Simulation summary

We ran ωB97X-D3(BJ) on gaseous Ir(acac)(CO)2⁻ (doublet, anion of: (acetylacetonato)dicarbonyliridium) and found that its zero-point energy is 3.491 eV.
We ran ωB97X-D3(BJ) on gaseous Ru(EtCp)⁺ (singlet, cation of: (ethylcyclopentadienyl)ruthenium) and found that its zero-point energy is 3.882 eV.
When gaseous MnH (name: manganese monohydride) is calculated with ωB97X-D3(BJ) (remark: a ground state's spin is unsure), the zero-point energy is 0.095 eV and the harmonic wavenumber is 1532 cm-1.
When gaseous SiHCl2Br⁻ (doublet, anion of: bromodichlorosilane) is calculated with ωB97X-D3(BJ), the zero-point energy is 0.324 eV, the lowest harmonic wavenumber is 92 cm-1 and the highest harmonic wavenumber is 2192 cm-1.
We ran ωB97X-D3(BJ) on gaseous SiMe2(nPr)⁺ (singlet, cation of: dimethyl(propyl)silicon) and found that its zero-point energy is 4.585 eV.
We ran ωB97X-D3(BJ) on gaseous MoO2Cl(OtBu)⁻ (doublet, anion of: (tert-butoxo)chlorodioxomolybdenum) and found that its zero-point energy is 3.626 eV.
We ran ωB97X-D3(BJ) on gaseous InMe2(dmae) (name: (2-dimethylaminoethoxo)dimethylindium) and found that its zero-point energy is 5.905 eV.
We ran ωB97X-D3(BJ) on gaseous Mo(NH3)⁻ (sextet, anion of: amminemolybdenum) (remark: the ion is at best metastable) and found that its zero-point energy is 0.979 eV, its lowest harmonic wavenumber is 262 cm-1 and its highest harmonic wavenumber is 3543 cm-1.
We ran ωB97X-D3(BJ) on gaseous SnH2(NMe2)⁻ (singlet, anion of: (dimethylamido)dihydridotin) and found that its zero-point energy is 2.511 eV.
We ran ωB97X-D3(BJ) on gaseous SeCl(NEtMe) (name: chloro(ethylmethylamido)selenium) and found that its zero-point energy is 3.080 eV.
When gaseous OsI4⁻ (quartet, anion of: osmium tetraiodide) is calculated with ωB97X-D3(BJ), the zero-point energy is 0.064 eV, the lowest harmonic wavenumber is 12 cm-1 and the highest harmonic wavenumber is 212 cm-1.
We ran ωB97X-D3(BJ) on gaseous GaFBr2 (name: dibromofluorogallium) and found that its zero-point energy is 0.109 eV.
We ran ωB97X-D3(BJ) on gaseous Sn(OH)(dmap) (name: (1-dimethylamino-2-propoxo)(hydroxo)tin) and found that its zero-point energy is 5.093 eV.
We ran ωB97X-D3(BJ) on gaseous Pd(CO) (name: carbonylpalladium) and found that its zero-point energy is 0.195 eV.
When gaseous Ga(NH2)3⁺ (doublet, cation of: triamidogallium) is calculated with ωB97X-D3(BJ), the zero-point energy is 2.037 eV.
When gaseous CFBr2⁻ (singlet, anion of: dibromofluoromethyl radical) is calculated with ωB97X-D3(BJ), the zero-point energy is 0.162 eV.
When gaseous YMe⁺ (doublet, cation of: methylyttrium) is calculated with ωB97X-D3(BJ), the zero-point energy is 0.894 eV, the lowest harmonic wavenumber is 342 cm-1 and the highest harmonic wavenumber is 3101 cm-1.
We ran ωB97X-D3(BJ) on gaseous SiH2Me⁺ (singlet, cation of: dihydrido(methyl)silicon) and found that its zero-point energy is 1.408 eV, its lowest harmonic wavenumber is 61 cm-1 and its highest harmonic wavenumber is 3175 cm-1.
We ran ωB97X-D3(BJ) on gaseous W(CO)3(N2)⁻ (doublet, anion of: tricarbonyl(dinitrogen)tungsten) and found that its zero-point energy is 0.851 eV.
We ran ωB97X-D3(BJ) on gaseous CuO2⁻ (triplet, anion of: copper dioxide) and found that its zero-point energy is 0.098 eV.
We ran ωB97X-D3(BJ) on gaseous Nb(NMe2)2⁻ (triplet, anion of: bis(dimethylamido)niobium) and found that its zero-point energy is 4.391 eV.
When gaseous CH3Br⁻ (doublet, in loosely held pieces, anion of: bromomethane) is calculated with ωB97X-D3(BJ), the zero-point energy is 0.837 eV, the lowest harmonic wavenumber is 93 cm-1 and the highest harmonic wavenumber is 3276 cm-1.
We ran ωB97X-D3(BJ) on gaseous MgF⁺ (singlet, cation of: magnesium monofluoride) and found that its zero-point energy is 0.051 eV and its harmonic wavenumber is 817 cm-1.
We ran ωB97X-D3(BJ) on gaseous Mo(C2H4)⁺ (sextet, cation of: (ethylene)molybdenum) and found that its zero-point energy is 1.446 eV, its lowest harmonic wavenumber is 259 cm-1 and its highest harmonic wavenumber is 3247 cm-1.
We ran ωB97X-D3(BJ) on gaseous ZnH(NHtBu) (name: (tert-butylamido)hydridozinc) and found that its zero-point energy is 3.933 eV.
We ran ωB97X-D3(BJ) on gaseous GaHF⁺ (singlet, cation of: fluorohydridogallium) and found that its zero-point energy is 0.249 eV.
When gaseous Hf(MeCp)Me(OMe) (name: methoxo(methyl)(methylcyclopentadienyl)hafnium) is calculated with ωB97X-D3(BJ), the zero-point energy is 5.115 eV.
When gaseous GaH3(AsH3)⁺ (doublet, cation of: (arsine)trihydridogallium) is calculated with ωB97X-D3(BJ), the zero-point energy is 1.171 eV, the lowest harmonic wavenumber is 67 cm-1 and the highest harmonic wavenumber is 2397 cm-1.
We ran ωB97X-D3(BJ) on gaseous Sn(SH)4⁺ (doublet, cation of: tetrakis(sulfanyl)tin) and found that its zero-point energy is 1.050 eV.
We ran ωB97X-D3(BJ) on gaseous CClI⁻ (doublet, anion of: chloroiodomethylene) and found that its zero-point energy is 0.072 eV.
We ran ωB97X-D3(BJ) on gaseous Co(EtCp)⁻ (quartet, anion of: (ethylcyclopentadienyl)cobalt) and found that its zero-point energy is 3.769 eV.
When gaseous Rh(O)H2 (name: dihydridooxorhodium) is calculated with ωB97X-D3(BJ), the zero-point energy is 0.441 eV.